DFT results

compound & theory & shortest film–substrate distance [angstrom] & interface dipole Δ [eV] \\
\hline
I41md TaAs(103) on P21/c La2SiO5(100) & r2SCAN+rVV10 & 2.06 & 2.64 \\
Ti$_{5}$Se$_{4}$(100) (I4/m)/ZrO$_{2}$(111) (Fm-3m) interface & r2SCAN+rVV10 & 1.87 & 0.421 \\
Fm-3m TaN(100) on Pnma CaTiO3(001) & r2SCAN+rVV10 & 2.00 & -0.459 \\
Mo(110) (Im-3m)/CaSb$_{2}$O$_{6}$(11-20) (P-31m) interface & r2SCAN+rVV10 & 2.02 & -0.166 \\
RhSi(100)/BaNiO3(11-20) & r2SCAN+rVV10 & 1.67 & 0.276 \\
Ag(100) (Fm-3m)/LuPO$_{4}$(110) (I4$_{1}$/amd) interface & r2SCAN+rVV10 & 2.42 & 0.158 \\
Co$_{2}$Si(101) (Pnma)/LaScO$_{3}$(100) (Pnma) interface & r2SCAN+rVV10 & 1.74 & 1.65 \\
Co$_{2}$FeAl(110) (Fm-3m)/LaGaO$_{3}$(001) (Pnma) interface, fit 2 & r2SCAN+rVV10 & 1.86 & 1.02 \\